First-principles data

We ran r2SCAN+rVV10 on CsPtGa4Sn2 (#123) and found that its magnetic moment is 0.00 μB per atom.
We ran HSE06 on Ca3MnN3 (#167) and found that its calculated band gap is 0.00 eV.
When HgSc2S4 (#227) is calculated with r2SCAN+rVV10, the volume is 22.2 Å³ per atom.
When the MnCoAs(210) surface (#62) (slab: large) is calculated with RPBE, the adsorption energy of C by RPBE is 2.09 eV, the adsorption energy of O by RPBE is -0.17 eV and the adsorption energy of C less that of O by RPBE is 2.25 eV.
When the (110) surface of Ag3Ge5As4P2 (I-42m) is calculated with r²SCAN, the work function is 4.96 eV.
We ran r2SCAN+rVV10 on CsCdZn3Ga3Al2Te3Se9 (#1) and found that its shear modulus is 20 GPa and its Young's modulus is 52 GPa.
We ran r²SCAN on InGaTa4Te4 (#10) (remark: with most of the surface rearranged) and found that its share of the equilibrium shape on its main form of face is 49 %.
When GaAl4Cr2V5O18 (#2) is calculated with r2SCANh, the largest atomic moment is 2.40 μB, the magnetisation is 0.00 T and the lead of parallel spins over the best other order is -29 meV per magnetic atom.